{"compound": "cubic MgMnPdAu", "space_group": "F-43m", "method": "r2SCAN meta-GGA", "Mn 3d projected DOS at the Fermi level (states/eV per Mn atom)": 0.20, "Pd 4d projected DOS at the Fermi level (states/eV per Pd atom)": 0.13, "Au 5d projected DOS at the Fermi level (states/eV per Au atom)": 0.052}
{"compound": "hexagonal V4AlC2Sb", "space_group": "P-6m2", "method": "r2SCAN meta-GGA", "V 3d projected DOS at the Fermi level (states/eV per V atom)": 0.97, "Al 3p projected DOS at the Fermi level (states/eV per Al atom)": 0.13, "C 2p projected DOS at the Fermi level (states/eV per C atom)": 0.068, "Sb 5s projected DOS at the Fermi level (states/eV per Sb atom)": 0.055, "Sb 5p projected DOS at the Fermi level (states/eV per Sb atom)": 0.27}
{"compound": "rhombohedral Ca2LaCu2Al7", "space_group": "R-3m", "method": "r2SCAN meta-GGA", "Ca 3d projected DOS at the Fermi level (states/eV per Ca atom)": 0.42, "La 5d projected DOS at the Fermi level (states/eV per La atom)": 0.68, "La 4f projected DOS at the Fermi level (states/eV per La atom)": 0.078, "Cu 3d projected DOS at the Fermi level (states/eV per Cu atom)": 0.072, "Al 3p projected DOS at the Fermi level (states/eV per Al atom)": 0.29}
{"compound": "tetragonal Ti4MnSb2", "space_group": "I4/mcm", "method": "r2SCAN meta-GGA", "Ti 3d projected DOS at the Fermi level (states/eV per Ti atom)": 0.53, "Mn 3d projected DOS at the Fermi level (states/eV per Mn atom)": 0.43, "Sb 5s projected DOS at the Fermi level (states/eV per Sb atom)": 0.006, "Sb 5p projected DOS at the Fermi level (states/eV per Sb atom)": 0.072}
{"compound": "orthorhombic Ru2Rh3Pt3", "space_group": "Immm", "method": "r2SCAN meta-GGA", "Ru 4d projected DOS at the Fermi level (states/eV per Ru atom)": 1.00, "Rh 4d projected DOS at the Fermi level (states/eV per Rh atom)": 1.12, "Pt 5d projected DOS at the Fermi level (states/eV per Pt atom)": 0.70}
{"compound": "orthorhombic MgAgAl2", "space_group": "Cmcm", "method": "r2SCAN meta-GGA", "Ag 4d projected DOS at the Fermi level (states/eV per Ag atom)": 0.037, "Al 3p projected DOS at the Fermi level (states/eV per Al atom)": 0.32}
{"compound": "tetragonal Sr5Pd2Sn", "space_group": "I4/mcm", "method": "r2SCAN meta-GGA", "Sr 4d projected DOS at the Fermi level (states/eV per Sr atom)": 0.53, "Pd 4d projected DOS at the Fermi level (states/eV per Pd atom)": 0.097, "Sn 5s projected DOS at the Fermi level (states/eV per Sn atom)": 0.034, "Sn 5p projected DOS at the Fermi level (states/eV per Sn atom)": 0.53}
{"compound": "SrCuZnGe2", "space_group": "I-4m2", "method": "r2SCAN meta-GGA", "Sr 4d projected DOS at the Fermi level (states/eV per Sr atom)": 0.21, "Cu 3d projected DOS at the Fermi level (states/eV per Cu atom)": 0.11, "Zn 3d projected DOS at the Fermi level (states/eV per Zn atom)": 0.011, "Ge 4s projected DOS at the Fermi level (states/eV per Ge atom)": 0.020, "Ge 4p projected DOS at the Fermi level (states/eV per Ge atom)": 0.31}
{"compound": "orthorhombic YPtAl2", "space_group": "Pnma", "method": "r2SCAN meta-GGA", "Y 4d projected DOS at the Fermi level (states/eV per Y atom)": 0.46, "Pt 5d projected DOS at the Fermi level (states/eV per Pt atom)": 0.12, "Al 3p projected DOS at the Fermi level (states/eV per Al atom)": 0.18}
{"compound": "trigonal zirconium(I) chloride (ZrCl)", "space_group": "P-3m1", "method": "r2SCAN+rVV10", "Zr 4d projected DOS at the Fermi level (states/eV per Zr atom)": 0.71, "Cl 3p projected DOS at the Fermi level (states/eV per Cl atom)": 0.018}
{"compound": "tetragonal EuAl4", "space_group": "I4/mmm", "method": "r2SCAN meta-GGA", "Eu 5d projected DOS at the Fermi level (states/eV per Eu atom)": 0.30, "Eu 4f projected DOS at the Fermi level (states/eV per Eu atom)": 0.26, "Al 3p projected DOS at the Fermi level (states/eV per Al atom)": 0.17}
{"compound": "rhombohedral Y2Ga2Te", "space_group": "R-3m", "method": "r2SCAN meta-GGA", "Y 4d projected DOS at the Fermi level (states/eV per Y atom)": 0.28, "Ga 4s projected DOS at the Fermi level (states/eV per Ga atom)": 0.006, "Ga 4p projected DOS at the Fermi level (states/eV per Ga atom)": 0.071, "Te 5s projected DOS at the Fermi level (states/eV per Te atom)": 0.001, "Te 5p projected DOS at the Fermi level (states/eV per Te atom)": 0.050}